Calculated properties

| formula | space group | system | functional | remark | result |
|---|---|---|---|---|---|
| bare Si(100) in the buckled-dimer p(2×2) phase | - | reaction AlEt3 → AlEt2* + Et* (dissociative adsorption), calculated in a cell of 1.18 square nanometers | r2SCAN+rVV10 | - | length of the new Al-Si bond in the product 2.45 Å; length of the new C-Si bond in the product 1.91 Å |
| interstitial La in amorphous Zr2Al2O7 | - | charge +3 e, most stable site in each amorphous cell, cell-averaged | r2SCAN | this method missed its lab check; a learned potential made the glass | distance from La to its nearest atom 2.33 Å |
| solid Sc(C5HMe4)3 (C5HMe4 has SMILES Cc1c(C)c(C)[cH-]c1C) | - | molecular crystal, space group R-3, 2 formula units per primitive cell, hypothetical packing copied from the Lu analogue | rev-vdW-DF2 | - | density 1.230 g/cm³; lattice constant a 15.149 Å; lattice constant c 16.646 Å; lowest optical phonon wavenumber at Γ 43 cm-1 |
| protolytic elimination of H2 from IrH(CO)4 + HI to form IrI(CO)4 in the gas phase | - | - | ωB97M-V on a saddle from the learned potential OrbMol-v2 | not checked against measurements; DFT didn't confirm this saddle | transition-state electronic energy relative to the separated reactants (singlet path) 135.2 kJ/mol |
| OH-terminated α-cristobalite SiO2(101) with 4.9 single Si-OH groups per nm² | - | band of the bend of OH bonded to Ru and Si (one mode per cell) at the reacting site after the step O-Ru(C5H5)* + HCOOH → O-Ru(O2CH)* + CpH (earlier: RuCp2 binds at O-H and loses Cp as CpH), cell covering 1.6 square nanometres | rev-vdW-DF2 | such values missed their lab check in r2SCAN+rVV10; the product may have lower forms | harmonic wavenumber 1009 cm-1 |
| otherwise bare InP(110) | - | reaction AsH3(g) + CH3* → AsH2* + CH4(g) (exchange with a surface group; the molecule's H atom bonds to the surface group's C atom, and the rest of the molecule stays on the surface) at a surface In atom, H on an adjacent P, 1.47 nm² surface cell | HSE06-D3(BJ)//r2SCAN+rVV10 | not checked against measurements | adsorption energy before reaction (negative if bound) -0.87 eV; reaction energy (from the separated reactants to the separated products) -1.23 eV; reaction energy (from the separated reactants to the adsorbed products, before desorption) -1.52 eV; desorption energy of the gaseous product 0.29 eV |
| amorphous indium gallium oxide with an atomic In:Ga ratio of 1:1 | - | In atom (bonded to 6 O; 2.24 Å from the defect) at an O vacancy (charge +2; the missing O was bonded to 4 In; nearest metals In at 2.1 Å, In at 2.2 Å, In at 2.2 Å, In at 2.2 Å and Ga at 3.4 Å) | LAK on r2SCAN geometries | such values missed their lab check, which had only other elements; a learned potential made the glass | quadrupole coupling C_Q of ¹¹⁵In -154 MHz |
| hafnium zirconate | Cmmm | titanium dopant on a zirconium site | DD-RSH-CAM | less sure for a partly filled d or f shell; the carriers may be the host's own; a charge may not be stable; this method missed its lab check | transition level below conduction band (-1/-2) 0.68 eV |
| reaction CH3* → CH2* + H* on Si-terminated PtSi(011) (axes b < a < c) precovered with 3.8 CH3 per nm² | - | 1.58 nm² of surface per periodic cell | rev-vdW-DF2 | this method missed its lab check on clean surfaces' barriers | activation barrier from the adsorbed reactant 1.80 eV; reverse activation barrier from the separately adsorbed products 1.08 eV; energy of the transition state less that on the clean surface, both relative to the gas 0.03 eV |
| amorphous indium gallium zinc oxide with an atomic ratio of In:Ga:Zn = 3:2:1 | - | O atom (bonded to 4 In and 1 Zn; 3.16 Å from the defect) at an O vacancy holding one H (charge +1; as H on metal; the missing O was bonded to 2 In, 1 Ga and 1 Zn; nearest metals Ga at 1.9 Å, Zn at 2.1 Å, In at 2.3 Å, In at 2.7 Å and In at 3.2 Å) | LAK on r2SCAN geometries | such values missed their lab check; a learned potential made the glass | quadrupole coupling C_Q of ¹⁷O -1.91 MHz |
| amorphous gallium zinc oxide with an atomic Ga:Zn ratio of 1:5 | - | O atom (bonded to 2 Ga and 1 Zn; 3.68 Å from the defect) at an O vacancy (charge +2; the missing O was bonded to 1 Ga and 3 Zn; nearest metals Zn at 2.2 Å, Zn at 2.4 Å, Zn at 2.8 Å, Ga at 2.9 Å and Ga at 3.1 Å) | r2SCAN | such values missed their lab check; a learned potential made the glass; includes a lasting rearrangement of the glass | quadrupole coupling C_Q of ¹⁷O 5.47 MHz; field-gradient asymmetry η 0.68 |
| carbon at the Σ19 (331)[1-10] symmetric tilt grain boundary in fcc copper | - | solute coverage 0.9 atoms/nm² | RPBE | the same calculation in r2SCAN missed its lab check | segregation energy from its most stable site in bulk Cu (negative if bound) (most stable site) -0.63 eV |
| Cd-substituted ZnO in the layered hexagonal phase, kept flat, with Cd at 8.33% cation-site occupancy | - | in-plane lattice fixed to that of wurtzite (0001) at +2% biaxial strain, one Zn44Cd4O48 special quasirandom structure | HSE06 on r2SCAN+rVV10 geometries | not checked against measurements | highest filled level relative to the wurtzite film's (aligned at the anions) 0.11 eV; lowest empty level relative to the wurtzite film's (aligned at the anions) 0.37 eV |
| indium aluminum phosphide (InAlP2) | P-4m2 | barium dopant on an aluminum site | HSE06 | not checked against measurements | zero phonon line (electron capture at charge 0) 1.59 eV; relaxation energy (electron capture at charge 0) 0.32 eV; mean phonon energy (electron capture at charge 0) 24 meV; classical barrier to nonradiative capture (electron capture at charge 0) 1.24 eV; emission peak if radiative (electron capture at charge 0) 1.27 eV; emission width at 300 K (electron capture at charge 0) 0.32 eV |
| non-crystalline Ga2O3 | - | O atom (bonded to 3 Ga; 2.47 Å from the defect) at interstitial H (charge +1; as a hydroxyl; nearest metals Ga at 2.5 Å, Ga at 2.5 Å, Ga at 2.7 Å, Ga at 2.9 Å and Ga at 3.1 Å) | LAK on r2SCAN geometries | such values missed their lab check; a learned potential made the glass | quadrupole coupling C_Q of ¹⁷O 5.47 MHz |
| bare NiAl(110) surface | - | ordered monolayer of C6H6O (R-OH → RO* + ½ H2, R = phenyl), areal density 3.46 nm⁻², 2-molecule supercell | rev-vdW-DF2 | - | mean number of bonds to the surface 2 per molecule; mean bond length from the molecule's O to the surface's Al 1.96 Å |